Calculated properties

tetragonal V7O8 (space group I-42m, no. 121)
functional: r2SCAN
shear modulus: 70 GPa
Young's modulus: 184 GPa

hexagonal RbPb4(AsO4)3 (space group P63, no. 173)
functional: r2SCAN+rVV10
shear modulus: 26 GPa
Young's modulus: 65 GPa

tetragonal SiS2 (space group P42/nmc, no. 137)
functional: r2SCAN+rVV10
shear modulus: 23 GPa
Young's modulus: 56 GPa

Ca3Al2Ge3O12 garnet
functional: r2SCAN
shear modulus: 94 GPa
Young's modulus: 234 GPa

monoclinic Pd3Cu22Ag2Au9 (space group C2/m, no. 12)
functional: r2SCAN
shear modulus: 43 GPa
Young's modulus: 117 GPa

tetragonal Mo3P (space group I-42m, no. 121)
functional: r2SCAN+rVV10
shear modulus: 110 GPa
Young's modulus: 292 GPa

tetragonal Nd3Si6N11 (space group P-421m, no. 113)
functional: r2SCAN
shear modulus: 103 GPa
Young's modulus: 261 GPa

hexagonal Hf2Se (space group P63/mmc, no. 194)
functional: r2SCAN
shear modulus: 74 GPa
Young's modulus: 185 GPa

Hf2Bi2N (space group P-3m1)
functional: r2SCAN
shear modulus: 24 GPa
Young's modulus: 61 GPa

orthorhombic Ba7Cu4PdIr4O24 (space group Cmm2, no. 35)
functional: r2SCAN+U
shear modulus: 48 GPa
Young's modulus: 125 GPa

hexagonal CaYCuAs2 (space group P63mc, no. 186)
functional: r2SCAN
shear modulus: 49 GPa
Young's modulus: 119 GPa

tetragonal HgZnSn2P4 (space group I-4, no. 82)
functional: r2SCAN+rVV10
shear modulus: 37 GPa
Young's modulus: 96 GPa

trigonal Na2Ga4Th4N5 (space group P-3m1, no. 164)
functional: r2SCAN+rVV10
shear modulus: 21 GPa
Young's modulus: 55 GPa

tetragonal InGa4N5 (space group I-4, no. 82)
functional: r2SCAN
shear modulus: 97 GPa
Young's modulus: 248 GPa

RhSiSe (space group P21/c)
functional: r2SCAN
shear modulus: 79 GPa
Young's modulus: 200 GPa

orthorhombic Ta6PdTe (space group Cmcm, no. 63)
functional: r2SCAN
shear modulus: 40 GPa
Young's modulus: 110 GPa

AlNbO3 (space group P-6m2)
functional: r2SCAN
shear modulus: 138 GPa
Young's modulus: 350 GPa

triclinic Ir6Pt2B8Br3 (space group P-1, no. 2)
functional: r2SCAN
shear modulus: 24 GPa
Young's modulus: 62 GPa

cubic perovskite RbCdF3
functional: r2SCAN
shear modulus: 26 GPa
Young's modulus: 70 GPa
experiment: shear modulus 25.7 GPa (perovskite (cubic), 298 K, Hill average from single-crystal constants, ultrasonic pulse)

Pt2PdSi (space group Cmcm)
functional: r2SCAN
shear modulus: 68 GPa
Young's modulus: 185 GPa

tetragonal Na3Mg2Nb9Ru2 (space group P4/mmm, no. 123)
functional: r2SCAN
shear modulus: 19 GPa
Young's modulus: 50 GPa

orthorhombic WO2 (space group Pnma)
functional: r2SCAN+U
shear modulus: 135 GPa
Young's modulus: 341 GPa

trigonal PdNb9S16 (space group P-3m1, no. 164)
functional: r2SCAN
shear modulus: 50 GPa
Young's modulus: 125 GPa

Bi2ZnV2O9 (space group Cmc21)
functional: r2SCAN+rVV10
shear modulus: 45 GPa
Young's modulus: 107 GPa

tetragonal Mg3Hg(SO4)4 (space group P-4m2, no. 115)
functional: r2SCAN
shear modulus: 28 GPa
Young's modulus: 75 GPa

orthorhombic KPt2AgAu2 (space group Cmmm, no. 65)
functional: r2SCAN
shear modulus: 31 GPa
Young's modulus: 82 GPa

Hg2Br3F (space group C2/m)
functional: r2SCAN+rVV10
shear modulus: 5 GPa
Young's modulus: 13 GPa

tetragonal Pb2HfO4 (space group P42/mbc, no. 135)
functional: r2SCAN
shear modulus: 16 GPa
Young's modulus: 44 GPa

rhombohedral MgZrF6 (space group R-3, no. 148)
functional: r2SCAN
shear modulus: 23 GPa
Young's modulus: 39 GPa

Al2Se3 (space group Cc)
functional: r2SCAN
shear modulus: 23 GPa
Young's modulus: 57 GPa

tetragonal Ag5Ga6O12 (space group I-4, no. 82)
functional: r2SCAN
shear modulus: 18 GPa
Young's modulus: 50 GPa

orthorhombic Ga2AlN3 (space group Imm2, no. 44)
functional: r2SCAN+rVV10
shear modulus: 118 GPa
Young's modulus: 297 GPa